Q: What does r2SCAN+D4 give for the HgAgBr$_3$(001) surface (C2/m)?
A: The surface energy is 0.1 J/m2.

Task: estimate the r2SCAN+D4 result for the Ga$_2$SeS(0001) surface (P-3m1).
Answer: surface energy 0.1 J/m2

Q: What does r2SCAN meta-GGA give for the Ti$_4$BaO$_9$(012) surface (Pmmn)?
A: The surface energy is 0.8 J/m2.

Task: estimate the r2SCAN+rVV10 result for the WSr$_3$O$_6$(10-11) surface (R-3).
Answer: surface energy 1.1 J/m2

Task: estimate the r2SCAN meta-GGA result for the GaHg$_2$CuS$_4$(010) surface (Cm).
Answer: surface energy 0.2 J/m2

Task: estimate the r2SCAN+rVV10 result for the (102) surface of MgHgCd2Te4 (I-42m).
Answer: surface energy 0.4 J/m2

Task: estimate the r2SCAN meta-GGA result for the Ga$_4$Au$_4$Sr$_3$(103) surface (Immm).
Answer: surface energy 0.8 J/m2

Task: estimate the r2SCAN meta-GGA result for the PtFe$_5$(011) surface (Cmmm).
Answer: surface energy 2.5 J/m2

Q: What does r2SCAN+rVV10 give for the Pb$_2$Sb$_2$Te$_5$(0001) surface (P-3m1)?
A: The surface energy is 0.2 J/m2.

Q: What does r2SCAN+rVV10 give for the Cr$_3$Sr$_2$As$_2$O$_2$(103) surface (I4/mmm) (remark: perhaps lowered by a distortion)?
A: The surface energy is 1.3 J/m2.

Q: What does r2SCAN meta-GGA give for the Ga$_2$Ti$_3$N(111) surface (P4$_1$32)?
A: The surface energy is 2.0 J/m2.

Q: What does r2SCAN+rVV10 give for the SnHgSe(001) surface (Cmme)?
A: The surface energy is 0.3 J/m2.

Task: estimate the r2SCAN+rVV10 result for the InSb$_{15}$Br$_{48}$(100) surface (Cm).
Answer: surface energy 0.1 J/m2

Q: What does r2SCAN meta-GGA give for the AlPt$_2$Pa(10-13) surface (P6$_3$/mmc)?
A: The surface energy is 1.7 J/m2.

Q: What does r2SCAN meta-GGA give for the (112) surface of TiZn8Ge3Si4P16 (I-4) (remark: may be polar)?
A: The surface energy is 1.1 J/m2.

Task: estimate the r2SCAN meta-GGA result for the AlAgSc$_4$Si$_4$(310) surface (P4/m).
Answer: surface energy 1.5 J/m2

Q: What does r2SCAN+rVV10 give for a (02-21)-oriented surface of keithconnite (Pd$_{20}$Te$_7$)?
A: The surface energy is 1.2 J/m2.

Task: estimate the r2SCAN+U result for the (110) surface of Ni5ZrO4(BO3)2 (Pmc21) (remark: may be polar).
Answer: surface energy 1.2 J/m2

Task: estimate the r2SCAN meta-GGA result for the (110) surface of MgZn4S5 (Cmc21).
Answer: surface energy 0.5 J/m2

Task: estimate the r2SCAN meta-GGA result for the AlPt$_2$(001) surface (Pnma).
Answer: surface energy 1.8 J/m2

Task: estimate the r2SCAN meta-GGA result for the famatinite-type Cu$_3$AsSe$_4$(112) surface.
Answer: surface energy 0.3 J/m2

Task: estimate the r2SCAN meta-GGA result for the (10-1) surface of Ti4Cu2In5 (P2/m).
Answer: surface energy 1.0 J/m2

Q: What does r2SCAN meta-GGA give for the Al$_5$Sb$_3$Te$_3$(010) surface (Pmm2)?
A: The surface energy is 0.6 J/m2.

Task: estimate the r2SCAN meta-GGA result for the BeW$_2$B(102) surface (Amm2).
Answer: surface energy 3.5 J/m2